Calculated properties

* Hf3Zr2S8Te2 (P-3m1), neutral Zr-on-Hf antisite (site 2 of 2), 45-atom cell, from the pure elements: r2SCAN+D3(BJ) defect formation energy -0.01 eV
* orthorhombic AlIn4P3As2 (Imm2, orthorhombic), neutral P vacancy defect (next to 2 Al and 2 In), pure-element reservoirs, 30-atom supercell: DFT (PBEsol) (remark: doubtful: it relaxed to a cell whose proportions differ from the given one's by over 8%) defect formation energy 3.08 eV
* delafossite ScAgO2 (R-3m), (11-20) surface, 4.8 Å film: r2SCAN meta-GGA electron affinity 2.28 eV
* monoclinic AlGa3P2Sb2 (Pm, monoclinic): DFT (PBEsol) volume 24.0 Å³/atom
* orthorhombic Pt2ScSi (Cmcm, orthorhombic): rVV10 (remark: doubtful: it includes the strain energy of another functional's geometry) energy of formation -1.04 eV/atom
* rhombohedral ZnCd5S3Se3 (R3, rhombohedral): r2SCAN meta-GGA lattice constant a 7.242 Å, lattice constant c 20.57 Å
* rhombohedral Al7Ag2Y3 (R-3m, rhombohedral): rev-vdW-DF2 (remark: doubtful: it includes the strain energy of another functional's geometry) energy of formation -0.49 eV/atom
* rhombohedral Al4CuNi2 (R3m, rhombohedral): r2SCAN meta-GGA lattice constant a 2.748 Å, lattice constant c 42.52 Å